DFT results

ZrTaReMoS8 [Pmm2] was studied in PBEsol, where its density of states N(E) averaged over approximately E_F ± 0.4 eV equals 0.385 states/eV per atom. Within optB86b-vdW, pyrite IrO2 is found to have a density of states N(E) averaged over approximately E_F ± 0.4 eV of 0.628 states/eV per atom. La3Y3PSb5 [No. 1] was studied in PBEsol, where its density of states N(E) averaged over approximately E_F ± 0.4 eV equals 0.211 states/eV per atom. Within WC, CrWCo10 [Cm] (remark: doubtful) is found to have a density of states N(E) averaged over approximately E_F ± 0.4 eV of 1.178 states/eV per atom, a DOS spin polarization near E_F of -15.17 % and a maximum local spin moment of 1.394 μB. Within r²SCAN+rVV10, ZrMo2SnTe8 [No. 10] (at 4 GPa) is found to have a density of states N(E) averaged over approximately E_F ± 0.4 eV of 0.565 states/eV per atom. Within LAK, RbPtO6I [P-31m] is found to have a density of states N(E) averaged over approximately E_F ± 0.4 eV of 0.431 states/eV per atom. Within PBEsol, Zr2CrMnCo2 [Cmcm] (-3% biaxial strain in the (100) plane) is found to have a density of states N(E) averaged over approximately E_F ± 0.4 eV of 1.208 states/eV per atom, a DOS spin polarization near E_F of -3.80 %, a maximum local spin moment of 1.234 μB, an E_strain of 29.38 meV/atom and a mean in-plane normal stress in the tension-positive convention of -11.79 GPa. Within r2SCAN, LuLa3O [No. 221] is found to have a density of states N(E) averaged over approximately E_F ± 0.4 eV of 0.874 states/eV per atom, a Hill-averaged shear modulus G_H of 30.41 GPa, a VRH Young's modulus of 77.08 GPa, an elastic stiffness constant C11 of 85.21 GPa, an elastic stiffness constant C12 of 40.98 GPa and an elastic stiffness constant C13 of 40.23 GPa. CsCoBr3 [No. 221] was studied in WC (remark: not the ground state), where its density of states N(E) averaged over approximately E_F ± 0.4 eV equals 0.950 states/eV per atom, its DOS spin polarization near E_F equals -77.98 % and its maximum local spin moment equals 2.376 μB. Hf4ZrSe8Te2 [P3m1] (at 4 GPa) was studied in OFR2, where its density of states N(E) averaged over approximately E_F ± 0.4 eV equals 0.185 states/eV per atom. Ti8Fe2InGa5 [No. 139] was studied in r²SCAN+rVV10, where its density of states N(E) averaged over approximately E_F ± 0.4 eV equals 0.679 states/eV per atom. C4N5Se3 [P-1] was studied in rVV10 (remark: doubtful: the average over energy may be far from the value at the Fermi level itself, and can even change the other way), where its density of states N(E) averaged over approximately E_F ± 0.4 eV equals 0.189 states/eV per atom. CsCrS2 [No. 71] (FM ordering) was studied in TM, where its density of states N(E) averaged over approximately E_F ± 0.4 eV equals 0.524 states/eV per atom, its DOS spin polarization near E_F equals 73.75 % and its maximum local spin moment equals 0.960 μB. V2MnPd9 [No. 123] (at the lattice parameters of Nb2MnPd9) was studied in r²SCAN+rVV10, where its density of states N(E) averaged over approximately E_F ± 0.4 eV equals 0.916 states/eV per atom, its DOS spin polarization near E_F equals 36.13 % and its maximum local spin moment equals 4.356 μB. Within r2SCAN, Ti6Cr5Al [No. 71] is found to have a density of states N(E) averaged over approximately E_F ± 0.4 eV of 0.945 states/eV per atom, a DOS spin polarization near E_F of -59.07 % and a maximum local spin moment of 2.382 μB. Within optB88-vdW, Cu9Zn2Ge [No. 123] is found to have a density of states N(E) averaged over approximately E_F ± 0.4 eV of 0.283 states/eV per atom.